First-principles data

TiNiSi2 (Pmn21), Hf substituting for Ti, 25% Hf | PBE | a: 3.820 Å | lattice parameter b: 5.585 Å | lattice parameter c: 5.036 Å | average distance from the impurity site to the 11 nearest atoms: 2.796 Å | ΔV/V (per-atom volumes): 2.456 %
trigonal ordered In0.25Ga0.75N (P3m1, trigonal), Fe at the Ga position (site 3 of 3), 1 in 12 | r2SCAN | total spin moment per cell: 5 Bohr magnetons | max. atomic spin moment ms: 3.896 Bohr magnetons
LiCd (P4/mmm) | rSCAN | bulk modulus B0: 34 GPa
TiMo (Cmmm), (100) surface, 7.9 Å film | LDA | work function φ: 3.89 eV
PbTiO3 (P-1), Al substituting for Pb, 1 in 8 | PET-OMat-S (machine-learned potential) | ΔE_sub: -2.43 eV
1T-titanium diselenide, two-dimensional crystal, 1 layer | PET-MAD-S 1.6 (machine-learned potential) (remark: doubtful: it includes the strain energy of another functional's geometry) | heat of formation: -1.27 eV atom⁻¹
orthorhombic ordered Hf0.5Zr0.5O2 (Cmmm, orthorhombic), neutral O vacancy (next to 2 Hf and 1 Zr), 24-atom cell | PBE0@PBE | computed largest spacing between adjacent energy levels near the Fermi level: 3.373 eV | computed energy gap between occupied and unoccupied states: 2.527 eV
(1 0 0) D022 Ni3Nb surface, 3.6 Å film | PBE | density of states within about 0.2 eV of the Fermi energy: 1.544 states/eV per atom